DFT results

## amorphous InGaZnO$_{4}$ with a surface OH density of 6.9 nm⁻², surface In atom (bonded to 4 O, and to C of the adsorbate; 1.4 Å below the adsorbate-free surface's top heavy atom) beside reacted CO (turned into CHO2 (with OH from the slab, on In and Zn)), 0.86 nm⁻² coverage
HSE06 ΔSCF on r2SCAN+rVV10 geometries results
remark: its lab check passed, but had no case like this; one small patch, and a learned potential made the glass; the surface is metastable, as it has a lower form; its calibration, in a metal, may not carry over; other products may be lower
BE(In 3d5/2) relative to E$_{vac}$ of the surface prior to adsorption (single-line experimental calibration): 449.73 eV